Computed values

formula & symmetry & case & theory & calculated band gap [eV] \\
\hline
L12 CrNi3 & - & uniaxially strained by +2% along [001] & LAK & 0.00 \\
CaCo2BP & I4mm, No. 107 & - & PBEsol & 0.00 \\